Task: estimate the MS-B86bl result for a neutral nitrogen interstitial (Nᵢ) in Y₃O (P6₃22, #182) (24-atom cell).
Answer: density of states within about 0.4 eV of the Fermi level 1.080 states/eV per atom

Task: estimate the MS-PBEl result for a neutral missing niobium atom (v_Nb) (site 1 of 2) in Nb₆C₃N (R3, #146) (40-atom cell).
Answer: density of states within about 0.4 eV of the Fermi level 0.439 states/eV per atom

Task: estimate the PBEsol result for sodium incorporated on the zirconium sublattice (Na_Zr) in AlB2-type zirconium diboride (P6/mmm, #191) (5.56% Na).
Answer: density of states within about 0.4 eV of the Fermi level 0.115 states/eV per atom

Q: What does LDA give for neutral gallium on the aluminum site (Ga_Al) in ScTiCu₄GaAl (P4/mmm, #123) (32-atom cell)?
A: The density of states within about 0.4 eV of the Fermi level is 0.320 states/eV per atom.

Q: What does r²SCAN give for iron incorporated on the titanium sublattice (Fe_Ti) (site 2 of 2) in D024 TiPd₃ (1 in 12)?
A: The density of states within about 0.4 eV of the Fermi level is 0.318 states/eV per atom, the spin polarisation near the Fermi level is -13.33 %, the net spin moment of the cell is 4.398 μB and the largest spin moment on one atom is 3.607 μB.

Q: What does N12 give for Mo₃RuIrPt (Amm2, #38)?
A: The density of states within about 0.4 eV of the Fermi level is 0.860 states/eV per atom.

Task: estimate the HSE06 result for hafnium incorporated on the titanium sublattice (Hf_Ti) in Ti₄TaN₄ (I4/m, #87) (1 in 16).
Answer: density of states within about 0.4 eV of the Fermi level 0.286 states/eV per atom

Q: What does LDA give for V2SnPtS7Te (Cm)?
A: The density of states within about 0.4 eV of the Fermi level is 0.578 states/eV per atom, the spin polarisation near the Fermi level is 25.21 % and the largest spin moment on one atom is 0.844 μB.

Task: estimate the BEEF-vdW result for a neutral C interstitial in Ta5BGe3 (P63/mcm) (36-atom cell).
Answer: density of states within about 0.4 eV of the Fermi level 0.415 states/eV per atom

Q: What does LDA give for a neutral missing barium atom (v_Ba) in BaCu₄As₂ (R3̄m, #166) (28-atom cell)?
A: The density of states within about 0.4 eV of the Fermi level is 0.262 states/eV per atom.

Q: What does HSE06 give for a neutral Al-on-Sc antisite (next to 8 Sc and 4 Sn) in Sc6AlSn (P4/mmm) (32-atom cell)?
A: The density of states within about 0.4 eV of the Fermi level is 1.066 states/eV per atom.

Q: What does HSE06 give for a neutral Ru-on-Mo antisite in WMoRuIr (Pmmm) (32-atom cell)?
A: The density of states within about 0.4 eV of the Fermi level is 0.565 states/eV per atom.